DFT results

monoclinic iron(III) hydroxide (Cc)
functional: r2SCAN+U+rVV10, at 0 K, by one route
spontaneous polarization: 51.8 μC cm⁻²